First-principles data

MgZr6Sn (P-6m2) was studied in r²SCAN, where its elastic shear modulus equals 47 GPa and its Young's modulus (Y) equals 122 GPa.
GaSiTa4 (I422, tetragonal) was studied in r²SCAN, where its volume per atom equals 16 Å³/atom.
AuPdTl2 (P-3m1, trigonal) (pair: Au Pd) was studied in PET-MAD, in a cluster expansion on structures that the potential relaxed and DFT didn't, where its order–disorder temperature T_OD from a cluster expansion (CE) of ML-potential energies equals 300 K, its temperature at which the structure becomes fully disordered in a cluster expansion trained on machine-learning potential energies equals 310 K, its proportion of antisites at 1000 K predicted by a cluster expansion of machine learning interatomic potential energies equals 50 % and its E_ord (MLIP-CE) equals 9 meV per atom.
Within PBEsol, Sc4Zn (I4/mmm, tetragonal) is found to have a net magnetic moment μ of 0.0 μB/atom.
YZr (Pbcm) was studied in r²SCAN, where its calculated band gap equals 0.0 eV.
Within r2SCAN+rVV10, CuNi2Sc2 (Immm, orthorhombic) is found to have an incompressibility of 125 GPa.
ordered Mg0.5Zn0.5Se (Pmn2_1, orthorhombic) was studied in r2SCAN+rVV10, harmonic, where its single-axis r.m.s. atomic displacement √⟨u²⟩ of Zn at T = 298 K (r2SCAN meta-GGA) equals 0.119 angstrom.
Within r²SCAN, Cs2O13V5 (I4mm, tetragonal) is found to have a calculated density of 3.39 g/cm³, a signed distance to the hull of all other phases (positive above) of -6 meV per atom and a cohesive energy E_c of 5.66 eV atom⁻¹. Experiment gives it a density of 3.39 g/cm³ (tetragonal).